GaOCl (Pca21) / HSE06 with spin-orbit coupling / valence-band-edge valley splitting calculated with HSE06 0.000 meV
CO<sub>2</sub> phase III / HSE06 with spin-orbit coupling / valence-band-edge valley splitting calculated with HSE06 0.000 meV / Rashba contribution to the spin texture at the conduction band edge (HSE06) 0.00 % / relative weight of the Rashba component in the HSE06 valence-band-edge spin texture 0.00 %
AlPS4 (P-42c) / HSE06 with spin-orbit coupling / valence-band-edge valley splitting calculated with HSE06 0.000 meV / Rashba contribution to the spin texture at the conduction band edge (HSE06) 0.00 % / relative weight of the Rashba component in the HSE06 valence-band-edge spin texture 0.00 %